Computed values

rVV10 run on H3F2 in P1, triclinic, P = 4.5 GPa finished: atomic volume = 7.9 Å³/atom
MACE-MPA-0+D3(BJ) (machine-learned potential) run on PS2 in C2/m, monoclinic finished: lowest zone-center optical phonon frequency (negative if imaginary) = -168.3 cm⁻¹
HISS run on BiZr2NaTe2 in R-3m, rhombohedral finished: lowest zone-center optical phonon frequency (negative if imaginary) = 72.90 cm⁻¹
DFT-PBEsol run on Na2HgCl3I in P1, on the lattice of Ag2HgCl3I finished: lowest zone-center optical phonon frequency (negative if imaginary) = 20.94 cm⁻¹, relative permittivity εr (electronic contribution, averaged over directions) = 3.225, long-wavelength index of refraction (isotropic average) = 1.796